Calculated properties

At the DFT (r2SCAN) level, the substitutional-interstitial Mn-N pair (Mn on the Co site) in Co [Fm-3m, No. 225] (108-site cell, d_pair = 3.96 Å, 1 host neighbor in common, CN(N–Co) = 6) shows a nearest N–Co separation of 1.86 Å.